Calculated properties

| Crystal | Space group | Case | Functional | Remark | Result |
|---|---|---|---|---|---|
| hydroxylated α-Al2O3(0001) surface with 15.3 bridging OH groups per nm² | - | C atom (in C7H11NZr; bonded to 3 H and N; one of 2 alike) of the adsorbed product of the step O-H* + O-Zr(C5H5)(NMe2)2* → (O)2Zr(C5H5)(NMe2)* + HNMe2 (earlier: ZrCp(NMe2)3 binds at O-H and loses NMe2 as HNMe2), coverage 0.73 per nm² | r2SCAN ΔSCF on r2SCAN+rVV10 geometries | its lab check passed, but had no case like this; the product may have lower forms | core-level C 1s binding energy (from the vacuum level of the adsorbate-free surface, calibrated to one measured line) 289.46 eV |
| amorphous In-Zn-O with In:Zn = 1:3 | - | O atom (bonded to 2 In and 2 Zn; 3.30 Å from the defect) at interstitial H (charge -1; as H on metal; nearest metals Zn at 1.7 Å, Zn at 1.8 Å, Zn at 2.4 Å, Zn at 3.0 Å and Zn at 3.3 Å) | r2SCAN | not checked against measurements; a learned potential made the glass; it may ionize in a larger cell; usually not the lowest form at this charge; without the cell's charged background, about 0.2 eV higher per unit of positive charge; with the core hole its sign may differ | initial-state O 1s binding-energy shift (relative to its element's mean in the defect-free film) -0.26 eV; initial-state O 1s binding-energy shift (relative to the same atom without the defect) -0.01 eV |
| wurtzite GaN | - | boron substitutional on gallium next to a beryllium substitutional on gallium, charge 0, Cs symmetry, local vibrational mode: the highest of 11, shared by the defect's Be and B | r2SCAN | - | harmonic wavenumber 801 cm-1; harmonic wavenumber (¹⁰B in place of ¹¹B at the defect's B) 819 cm-1; harmonic wavenumber (¹⁵N in place of ¹⁴N at an N 1.69 Å from the defect's Be) 799 cm-1 |
| pristine tungsten (110) substrate | - | C atom (bonded to H, 2 C and Mo, and to W of the surface; C-C 1.45 to 1.53 Å, C-Mo 2.32 Å, C-surface W 2.33 Å) of intact adsorbed Mo(C6H6)2, coverage 0.88 per nm² | r2SCAN ΔSCF on r2SCAN+rVV10 geometries | not checked against measurements; partly dissociated, with a bond stretched by over 18% | core-level C 1s binding-energy shift (relative to C bonded to H, 2 C and Mo in gaseous Mo(C6H6)2, after adding the adsorbate-free surface's work function) -0.78 eV; initial-state part of the C 1s shift (relative to C bonded to H, 2 C and Mo in gaseous Mo(C6H6)2, after adding the adsorbate-free surface's work function) 1.55 eV; final-state (screening) part of the C 1s shift (relative to C bonded to H, 2 C and Mo in gaseous Mo(C6H6)2, after adding the adsorbate-free surface's work function) -2.33 eV |
| monoclinic ZrO2 | P21/c | C on O's site next to Nb on Zr's site, charge 0, spin 1/2, on the O site with 4 Zr at a mean 2.21 Å, about C1 symmetry | r2SCAN on HSE06 geometries | this charge is never the stable one | net spin on all the C atoms 0.68 electrons; net spin on all the Nb atoms -0.01 electrons; net spin on all the O atoms 0.22 electrons; net spin on all the Zr atoms 0.11 electrons |
| diamond (C) | - | substitutional magnesium atom next to hydrogen at an interstitial site, charge 0, Cs symmetry, local vibrational mode: the 2nd highest of 2, a bend or wag of H across its bond to C | r2SCAN | may depend on the cell's size and k-points | isotope shift of the harmonic wavenumber (¹³C in place of ¹²C at a C 1.04 Å from the defect's H) -14.6 cm-1 |
| amorphous 1:4:1 indium-gallium-zinc oxide | - | O atom (bonded to 2 Ga and 1 Zn; 3.78 Å from the defect) at an O vacancy holding two H (charge +2; as one H on metal and a hydroxyl; the missing O was bonded to 1 In, 1 Ga and 1 Zn; nearest metals Ga at 2.0 Å, In at 2.2 Å, Zn at 2.2 Å, Ga at 3.2 Å and Ga at 3.8 Å) | HSE06 on r2SCAN geometries | such values missed their lab check; a learned potential made the glass; the sign means little, as η is near 1 | quadrupole coupling C_Q of ¹⁷O 5.55 MHz |
| (0001)-oriented β-Si3N4 with surface concentrations of 6.0 × 10¹⁴ NH2/cm² and 6.0 × 10¹⁴ NH/cm² | - | N atom (in H5N2Si; bonded to 2 H and N) of the adsorbed product of the step N-SiH2Cl* + N2H4 → N-SiH2(NHNH2)* + HCl (earlier: SiH2Cl2 binds at N-H and loses Cl as HCl), coverage 0.67 per nm² | PBEsol ΔSCF on r2SCAN+rVV10 geometries | not checked against measurements; the product may have lower forms | core-level N 1s binding-energy shift (relative to N bonded to 2 H and N in gaseous N2H4) -1.88 eV |
| rhombohedral YOF | - | chromium substitutional on yttrium | HSE06 | the carriers may be the host's own; a charge may not be stable; this method missed its lab check | highest stable charge 3 e |
| the reaction AlI3* → AlI2* + I* on Al/Rh-terminated RhAl(110) precovered with 11.9 F per nm² | - | 1.01 nm² cell | harmonic transition-state theory on r2SCAN+rVV10//rev-vdW-DF2 | the same calculation in rev-vdW-DF2 missed its lab check on clean surfaces' barriers; the surface itself rearranges; the layer rearranges into a lower form than its reference; an adsorbed state may be short-lived; it may split as it lands; the layer has a lower arrangement that the search missed; the saddle has no imaginary mode on a rigid slab; counts from the reactant's rearranged layer; may include a further rebuilding of the surface; may be too fast, as any rise to the separated fragments isn't counted | log10 of the forward rate constant in s⁻¹ (200 °C) 11.6; log10 of the forward rate constant in s⁻¹ (300 °C) 11.7; log10 of the forward rate constant in s⁻¹ (400 °C) 11.8 |
| wet-etch step in which aqueous F⁻ breaks the Sn-O bond of the SnO2 cluster model Sn(OH)F2-OSn(OH)3 | - | 3 further explicit waters, etchant at 1 mol/L, an alternative to the lowest path found, a path on which the metal first binds the new group | ωB97M-V/C-PCM//B3LYP-D4 | this method missed its lab check; the metal has fewer neighbors than in many solids, so may react far more easily than its film; the metal may hold too few waters; ωB97M-V's barriers on metals are below measured ones; forms with a further bridge, which can be much lower, were left out | Gibbs energy barrier at 25 °C (largest rise from the reactants or any minimum reached first) 71.6 kJ/mol |
| cubic TiN | #225 | vacancy-assisted tin migration, on N's site, paired with a vacancy of N | PBEsol on r2SCAN geometries | not checked against measurements | solute-vacancy binding energy (positive if they attract) 0.25 eV |